Measurements on Ag (Fm-3m) find a shear modulus of 29 GPa (polycrystal, cast block, average over directions, torsion), a Young's modulus of 75.8 GPa (298 K), a C11 of 123 GPa, a C12 of 90 GPa (fcc, single crystal) and a C44 of 46.12 GPa (fcc, single crystal, 300 K). With PET-OMat-S (machine-learned potential), we obtain for metallic silver [Fm-3m] a shear modulus (Hill average) of 21.73 GPa, a Young's modulus (Hill average) of 60.21 GPa, an elastic constant C11 of 102.5 GPa, an elastic constant C12 of 80.07 GPa and an elastic constant C44 of 33.82 GPa.
With PBEsol, we obtain for Ba3Y2O6 [I4/mmm] an elastic constant C33 of 138.4 GPa, an elastic constant C44 of 34.86 GPa, a Poisson's ratio (Hill average) of 0.326, a longitudinal speed of sound in a polycrystal of 4.962 km/s, a transverse speed of sound in a polycrystal of 2.521 km/s and an elastic Debye temperature of 319.8 K.
Calculations on GaAl$_5$As$_6$ [P3m1] with PBE yield a lattice constant a of 4.056 Å, a lattice constant c of 19.85 Å, a density of 3.840 g/cm³ and a mean distance to the nearest neighbour of 2.482 Å.
With PET-OMat-S (machine-learned potential), we obtain for rhombohedral Zn₂KBO₃Cl₂ [R32, No. 155] a volume of 21.6 Å³/atom.
With PBE+U, we obtain for Zr2V6PbO18 [P-1] a largest spin moment on one atom of 1.060 μB.
Calculations on a sheet of NbS2 (+6% biaxial strain in its plane) with r2SCAN yield a work function of 6.29 eV.
With PBE, we obtain for SnSi$_2$C$_3$ [P3m1] (remark: without LO-TO splitting) a highest zone-center phonon of 866 cm-1.
With PBEsol, we obtain for TaWC$_2$ [C2/m] (biaxially strained by -0.75% in the (001) plane) a volume of 10.5 Å³/atom.